Computed values

gaseous OsBr (name: osmium monobromide) was studied in G0W0@ωB97X-D3(BJ)//ωB97X-D3(BJ) (remark: not checked against measurements), where its negative of the energy of occupied level 1 relative to vacuum, counted from the highest, degenerate levels grouped equals 7.7 eV, its negative of the energy of occupied level 2 relative to vacuum, counted from the highest, degenerate levels grouped equals 7.7 eV, its negative of the energy of occupied level 3 relative to vacuum, counted from the highest, degenerate levels grouped equals 9.1 eV, its negative of the energy of occupied level 4 relative to vacuum, counted from the highest, degenerate levels grouped equals 9.1 eV, its negative of the energy of occupied level 5 relative to vacuum, counted from the highest, degenerate levels grouped equals 9.3 eV and its negative of the energy of occupied level 6 relative to vacuum, counted from the highest, degenerate levels grouped equals 9.8 eV.
the reaction SiH4* + F* → SiH3* + HF* on Ir(211) precovered with 12.8 F per nm² (1.09 nm² cell) was studied in harmonic transition-state theory on RPBE//rev-vdW-DF2 (remark: the layer rearranges into a higher form than its reference, and a lower one may exist; a pose with a barely broken bond is lower; an adsorbed state may be short-lived; it may split as it lands), where its log10(kf/s⁻¹) at 200 °C, per site at unit coverages equals 4.2, its log10(kf/s⁻¹) at 300 °C, per site at unit coverages equals 5.8 and its log10(kf/s⁻¹) at 400 °C, per site at unit coverages equals 6.9.
SiHCl3* ⟶ SiHCl2* + Cl* on a 15.8 nm⁻² Si-precovered, Si-terminated PtSi(011) surface (b < a < c) (supercell area of 1.58 nm²) was studied in rev-vdW-DF2 (remark: this method missed its lab check on clean surfaces' barriers; the search may have missed a lower arrangement of the layer; the saddle is mainly another motion than the bond's breaking; the clean surface's value is doubtful; it binds differently on the clean surface), where its ΔEa,app (covered − clean), with gas-phase reference states equals -0.06 eV.
Within LAK on r2SCAN geometries, an O atom (bonded to 2 Ga and 1 Zn; 3.04 Å from the defect) at interstitial H (charge -1; as H on metal; nearest metals Zn at 1.6 Å, Zn at 1.8 Å, Ga at 3.1 Å, Ga at 3.2 Å and Zn at 3.3 Å) in amorphous Ga-Zn-O with Ga:Zn = 1:1 (remark: such values missed their lab check; a learned potential made the glass; usually not the lowest form at this charge) is found to have an oxygen-17 quadrupolar coupling C_Q of 3.71 MHz.
Within r2SCAN ΔSCF on r2SCAN+rVV10 geometries, a C atom (bonded to 3 H and C, and to Ru of the surface) of intact adsorbed Hf(MeCp)2Me(OMe) on clean Ru(0001) surface (surface coverage 0.63 nm⁻²) (remark: not checked against measurements; partly dissociated, with a bond stretched by over 18%; at best metastable, as a reacted form is lower) is found to have a core-level C 1s binding-energy shift (relative to C bonded to 3 H and C in gaseous Hf(MeCp)2Me(OMe), 1.50 Å from its heavy neighbour, after adding the adsorbate-free surface's work function) of -1.09 eV, an initial-state part of the C 1s shift (relative to C bonded to 3 H and C in gaseous Hf(MeCp)2Me(OMe), 1.50 Å from its heavy neighbour, after adding the adsorbate-free surface's work function) of 1.67 eV and a final-state (screening) part of the C 1s shift (relative to C bonded to 3 H and C in gaseous Hf(MeCp)2Me(OMe), 1.50 Å from its heavy neighbour, after adding the adsorbate-free surface's work function) of -2.76 eV.
An O atom (bonded to 1 In, 1 Ga and 2 Zn; 3.22 Å from the defect) at an O vacancy (charge 0; the missing O was bonded to 2 In and 1 Zn; nearest metals Zn at 1.3 Å, In at 2.1 Å, In at 2.2 Å, Ga at 2.9 Å and Ga at 3.0 Å) in a-InGaZnO (In:Ga:Zn = 2:1:3) was studied in DFT (r2SCAN) (remark: such values missed their lab check; a learned potential made the glass), where its oxygen-17 quadrupolar coupling C_Q equals 2.04 MHz and its electric-field-gradient (EFG) asymmetry η equals 0.23.
An ordered monolayer of the carboxylic acid C5H10O2 (R-COOH → RCOO* + ½ H2, R = butyl) on bare Pt(111) surface (areal density 3.75 nm⁻², 1-molecule supercell) was studied in rev-vdW-DF2 (remark: this kind of calculation missed its lab check; such tilts were far too large), where its chain tilt with respect to the substrate normal equals 73 deg.
An O atom (bonded to 2 Ge at 1.76 Å with an angle of 125°; 4.2 Å from the defect's centre; 5.0 Å into the amorphous GeO2 from the interface) at a Ge dangling bond (backed by three O) (charge -1; 3.4 Å into the amorphous GeO2 from the interface) in a stack of GeO2 on Ge(001) was studied in HSE06 ΔSCF (remark: atoms' shifts narrowly missed their lab check; one small model of the interface), where its ΔEB(O 1s) relative to the same atom in the defect-free system equals -0.45 eV.
Within RPBE ΔSCF on r2SCAN+rVV10 geometries, a surface Si atom (bonded to 4 Ni and Si, and to Cl of the adsorbate; level with the adsorbate-free surface's top heavy atom; one of 2 alike) beside intact adsorbed InCl3 on clean (010)-oriented NiSi surface (Pnma convention, b shorter than a and c) (surface coverage 0.89 nm⁻²) (remark: its lab check passed, but had no case like this; the thin slab distorts; the surface is metastable, as it has a lower form; partly dissociated, with a bond stretched by over 18%; at best metastable, as a reacted form is lower) is found to have a Si 2p3/2 binding energy (referenced to the Fermi level, calibrated to one measured line) of 99.95 eV and an EB(Si 2p3/2) − EB(substrate Si 2p3/2) of 0.28 eV.
Within harmonic transition-state theory on rev-vdW-DF2, the reaction MoO2Br2* → MoO2Br* + Br* on Mo(110) precovered with 10.7 CO per nm² (1.12 nm² cell) (remark: this method missed its lab check on clean surfaces' barriers; the saddle has no imaginary mode on a rigid slab; any barrier to entering the layer is left out; may be too fast, as any rise to the separated fragments isn't counted) is found to have a log10 of the unblocked reaction probability per gas-surface encounter at 300 °C (no blocking by the layer) of -0.3.
The reaction O-Zr(NEtMe)3* + NH2 → O-Zr(NEtMe)2(NMeCHMe)* + NH3 (hydrogen abstraction by a radical; following O-H* + Zr(NEtMe)4 → O-Zr(NEtMe)3* + HNEtMe; the grafted Zr is bonded to one O and one OH of the surface) on α-cristobalite SiO2(101) with a single-silanol surface concentration of 4.9 × 10¹⁴ cm⁻² (cell area 1.63 nm²) was studied in rev-vdW-DF2//r2SCAN+rVV10 (remark: not checked against measurements; no other adsorption site was searched), where its E(pre-reaction complex) − E(surface) − E(gas-phase reactant) equals -0.29 eV.
The reaction Hf-O + H2S → Hf-SH + H-O of one molecule with one Hf-O bond in HfSiO4 glass (scission of a representative 2.06 Å bond, with 6 O around the attacked hafnium and 3 Hf around the leaving oxygen, whose other bonds lie 111° and 115° from it) was studied in transition-state theory on r2SCAN+rVV10 (remark: not checked against measurements; a learned potential made the glass; other bonds change too; the search is unsure in glasses with a metal; the attacked bond doesn't fully break; no tunnelling or back reaction), where its log₁₀ k (k in s⁻¹, from the reactant complex, 400 °C) equals 8.6, its log10(r/s⁻¹) for the per-bond rate r at 400 °C and an equilibrium gas pressure of 1 bar equals -6.7, its log₁₀ k (k in s⁻¹, from the reactant complex, 900 °C) equals 10.6 and its log10(r/s⁻¹) for the per-bond rate r at 900 °C and an equilibrium gas pressure of 1 bar equals -1.8.
A Se dopant on an O site in alpha-aluminum oxide in No. 167 (charge state +4, off-site Se (interstitial–vacancy-like), free-carrier scattering neglected, defect concentration 1×10²⁰ cm⁻³) was studied in r2SCAN + T-matrix and Boltzmann transport (remark: this method missed its lab check on dopants that give free carriers; the defect's scattering is probably a little low), where its mean phonon-defect scattering rate at 2 THz (force-constant perturbation only) equals 3.0 ns⁻¹, its mean phonon-defect scattering rate at 3 THz (force-constant perturbation only) equals 16 ns⁻¹, its mean phonon-defect scattering rate at 4 THz (force-constant perturbation only) equals 69 ns⁻¹, its mean phonon-defect scattering rate at 6 THz (force-constant perturbation only) equals 380 ns⁻¹, its mean phonon-defect scattering rate at 8 THz (force-constant perturbation only) equals 370 ns⁻¹ and its mean phonon-defect scattering rate at 12 THz (force-constant perturbation only) equals 300 ns⁻¹.
the Pd3Si-terminated Fe2P-type Pd2Si(0001) / 7.4 O atoms per nm² / Pd3Si2-terminated Fe2P-type Pd2Si(0001) junction (bottom-to-top order, close-packed directions parallel, both leads aligned) was studied in PBEsol + Landauer transport (remark: the same calculation in r2SCAN missed its lab check on sharp joins of pure metals; an idealized interface; may not be converged; a lower structure may exist), where its resistance-area product equals 3.68 fΩ m², its average electron reflection coefficient equals 63.5 % and its ballistic Landauer conductance per unit area equals 0.1726 ×10¹⁵ S/m².
Within r2SCAN+rVV10, the RuAl(110)/w-AlN(0001)/RuAl(110) heterostructure under short-circuit boundary conditions (8 cation planes thick, CsCl-type RuAl strained to fit the film, abrupt single-domain model, polarized from bottom to top, with one N moved from the film's outermost layer into the electrode at the bottom interface, one per 83 Å², neutral cell, planes counted from the interface that the polarization points away from) (remark: not checked against measurements; the electrode is strained by up to 6.2%) is found to have an out-of-plane polar cation–anion displacement δz in cation plane 7 of 0.59 Å and an out-of-plane polar cation–anion displacement δz in cation plane 8 of 0.63 Å.
Within DD-PBE0 on HSE06 geometries, substitutional Mg complexed with substitutional Be in cubic diamond (carbon) (charge 0, spin 1, about C3v symmetry, nucleus: Be with 6 C at 1.63 to 1.89 Å and 1 Mg at 1.90 Å, part of the defect, 3.47 Å from the atom with the most spin) is found to have a ⁹Be Fermi contact parameter of 0.55 MHz, an axial component b of the beryllium-9 hyperfine tensor (A∥ = A_iso + 2b) of -0.11 MHz, a ⁹Be nuclear quadrupolar coupling constant CQ of 1.89 MHz and a site spin magnetisation (Voronoi-cell integration) of 0.005 electrons.
Within r2SCAN+rVV10, polar orthorhombic (Pca21) HfO2 with Ba on 3.12% of the cation sites and Mo on 3.12% of the cation sites (zero external stress, random alloy modelled by one Hf30BaMoO64 SQS) (remark: not checked against measurements) is found to have a calculated band gap (counting any defect levels) of 1.79 eV.
Within rev-vdW-DF2//r2SCAN+rVV10, the ligand transfer F* + AlCl(CH3)2 → Cl* + AlF(CH3)2, which hands Cl to a top Zr atom (originally bonded to 6 F) on glassy ZrF4 (1.39 nm² supercell) (remark: not checked against measurements; one site of one small amorphous model) is found to have an energy of the most stable bound state found, relative to the separated reactants of -1.51 eV and a reaction energy from the most stable bound state found to the separated products of 1.54 eV.
Within HSE06//r2SCAN+rVV10, the removal of one surface atom as GeCl(g) on Ge(100)-(2×1) passivated with one Cl per dimer atom (two per dimer) (1.28 nm² supercell) (remark: not checked against measurements; an upper bound) is found to have a ΔE_rem (minimum over sites found, any ligands supplied by the surface) of 4.51 eV.
A Cl atom (bonded to Hf, and to 3 Co of the surface; one of 2 alike) of intact adsorbed HfCp2Cl2 on bare Co(0001) (coverage 1.19 per nm²) was studied in RPBE ΔSCF on r2SCAN+rVV10 geometries (remark: not checked against measurements), where its core-level Cl 2p3/2 binding-energy shift (relative to Cl bonded to Hf in gaseous HfCp2Cl2, after adding the adsorbate-free surface's work function) equals 0.08 eV.
Within CCSD(T)//ωB97X-D3(BJ), the gas-phase dissociative ionization e⁻ + MgCl(NEt2) → Mg(NEt2) + Cl⁺ + 2 e⁻ (remark: not checked against measurements) is found to have a thermochemical threshold at 0 K of 17.83 eV.
the reaction Hf(CH3O)(MeCp)2(NH)* + H* → Hf(MeCp)2(NH)* + CH3OH* on Hf/N-terminated HfN(100) was studied in harmonic transition-state theory on optB88-vdW//rev-vdW-DF2 (remark: the same calculation in rev-vdW-DF2 missed its lab check on barriers; an adsorbate's ring lies on the surface, and has nearly left its metal; a much lower path may exist; only an estimate, as no saddle converged), where its 300 °C reverse rate constant per site at unit coverages, log10(k/s⁻¹) equals -2.8.
An Au dopant on an In site in ordered In0.125Al0.875N in No. 8 (ordered alloy) was studied in r2SCAN with HSE06 band edges, where its zero-phonon transition energy for electron capture by the q = 0 defect equals 2.31 eV, its Franck-Condon shift dFC for capture of an electron by a center of charge 0 equals 0.51 eV, its avg. phonon energy (e⁻ capture at q = 0) equals 68 meV, its classical barrier height Eb for radiationless electron capture at defect charge 0 equals 1.57 eV and its emission linewidth at 300 K for electron capture by the 0 charge state equals 0.47 eV.
An Au dopant on a Ga site in InGaZnO4 (IGZO) in No. 10 (Ga and Zn ordered in rows, charge -1, spin 1/2, about Cs symmetry, nucleus: In with 6 O at 2.15 to 2.22 Å, 3.64 Å from the atom with the most spin, mean of 2 alike) was studied in hybrid DFT (HSE06), where its NQCC of ¹¹⁵In equals 164 MHz, its EFG asymmetry (Vxx − Vyy)/Vzz equals 0.63 and its site spin magnetisation (Voronoi-cell integration) equals 0.000 electrons.
Within ωB97X-D3(BJ), the transition state of the gas-phase ligand exchange RhCl3 + SiH3N(CH3)2 → Rh(N(CH3)2)Cl2 + SiH3Cl (singlet path) is found to have an absolute value of the imaginary frequency of 150 cm^-1, a length of the additional Rh-C bond between the two reactants of 2.40 Å, a Mayer bond order of the extra rhodium–carbon bond connecting the two reactant fragments of 0.17, a length of the additional Rh-H bond between the two reactants of 2.03 Å, a Mayer bond order of the extra rhodium–hydrogen bond connecting the two reactant fragments of 0.18 and a net charge of the first reactant fragment from Hirshfeld population analysis of -0.22 e.
Within DFT (PBEsol), the band of the antisymmetric Al-N stretch of N bonded to two Al and two C (mixed with the skeletal bend at N bonded to two Al and two C; one mode per cell) at the reacting site before the step SiMe3* → SiMe2* + Me* (earlier: SiMe3(NMe2) dissociates at its bond to NMe2) on bare Al(111) (1.1 nm² cell) (remark: such values missed their lab check in r2SCAN+rVV10) is found to have a wave number (harmonic) of 399 cm^-1.
bulk GaN (P63mc) in which bismuth occupies 6.25% of the nitrogen positions (impurity density 2.7×10²¹ cm⁻³) (periodic dopants in charge state q = 0, undoped lattice parameters from r2SCAN, w/o SOC) was studied in DFT (r2SCAN) (remark: the same calculation in HSE06 missed its lab check; the doped cell is a semimetal), where its calculated doping-induced change in the separation of the host-like conduction and valence band edges equals 0.085 eV.
A surface F atom (bonded to Zr of the adsorbate; 0.5 Å above the adsorbate-free surface's top heavy atom) beside reacted ZrCp(NMe2)3 (split into C9H17FN2Zr (with F from the slab, on F) and C2H6N (on Si)) on Si(100)-(2×1), with one F on each dimer atom (coverage 0.85 per nm²) was studied in PBEsol ΔSCF on r2SCAN+rVV10 geometries (remark: its lab check passed, but had no case like this; other products may be lower), where its F 1s core ionization energy (relative to the vacuum level of the surface with no adsorbate, calibrated using one experimental peak) equals 689.56 eV.
Within LAK ΔSCF on r2SCAN geometries, an In atom (with a share of the trapped electrons; neighbours O at 2.08, 2.09 and 2.24 Å; nearest metal In at 2.92 Å; 1.36 Å from the defect) at an O vacancy (charge 0; the missing O was bonded to 4 In; nearest metals In at 1.4 Å, In at 2.1 Å, In at 2.2 Å, In at 2.5 Å and In at 3.8 Å) in a-InGaZnO (In:Ga:Zn = 10:1:1) (remark: not checked against measurements; a learned potential made the glass; it may ionize in a larger cell) is found to have a core-electron binding energy shift ΔCEBE of In 3d from the In mean in the defect-free film of -0.33 eV.
Within r2SCAN+rVV10, one Kr atom in amorphous HfAl2O5 (at one cell's bottleneck, in a ring of 4 Al, 1 Hf and 5 O atoms, centred 1 Å from the nearest atom of the undisturbed glass, closest contact Kr to O 2.55 Å) (remark: a learned potential made the glass; bonds of the glass change; one of the path's saddles is unconfirmed, so the barrier may be too low; a lower path may be missing) is found to have a jump length across the barrier of 3.3 Å, a net displacement of the most displaced host atom in the barrier-crossing event of 1.8 Å, a migration energy Em for that individual jump from its shallower side, computed with coarser settings of 1.08 eV and a ΔE‡ for that one hop from the deeper to the shallower site (coarser settings) of 2.00 eV.
gaseous SiCl3(hmds) (name: (bis(trimethylsilyl)amino)trichlorosilane) was studied in binary-encounter-Bethe (BEB) theory on Hartree-Fock orbitals with an ωB97M-V threshold (remark: not checked against measurements), where its total cross section for ionization by electron impact at 70 eV equals 35.6 Å², its total cross section for ionization by electron impact at 100 eV equals 34.4 Å², its total cross section for ionization by electron impact at 200 eV equals 26.9 Å², its total cross section for ionization by electron impact at 500 eV equals 15.6 Å² and its total cross section for ionization by electron impact at 1000 eV equals 9.37 Å².
Within HSE06 on r2SCAN geometries, an O atom (bonded to 3 In and 1 Zn at 2.05 to 2.32 Å) in amorphous In-Ga-Zn oxide (In:Ga:Zn = 4:1:1) (defect-free, quenched sample 7) (remark: such values missed their lab check; a learned potential made the glass) is found to have an oxygen-17 quadrupolar coupling C_Q of -1.66 MHz.